DFT results

Q: What does DFT-r2SCAN give for Zr₆B₂CS₃ (space group C2/m, monoclinic)?
A: The formation enthalpy is -1.42 eV per atom.

Task: estimate the DFT-r2SCAN result for silver incorporated on the iridium sublattice (AgIr) in arsenopyrite-type IrN₂ (1 in every 16 substituted).
Answer: lattice constant a 4.860 Å, cell length b 4.900 Å, cell length c 4.887 Å, mean dopant–neighbour distance over the 6 closest atoms 2.174 Å and lattice volume change on a per-atom basis 1.058 %

Q: What does DFT-HSE06 give for the (112̄0) Hf₂GaN surface (space group R3̄m, rhombohedral) (6.4 Å slab)?
A: The theoretical bandgap is 0.00 eV.

Q: What does MS-B86bl give for Cs₂K₂SnGeF₁₂ (space group C2, monoclinic) (remark: doubtful: it includes the strain energy of another functional's geometry)?
A: The mixing energy relative to CsKSnF₆ and CsKGeF₆ in the P312 structure is 0.601 meV/atom.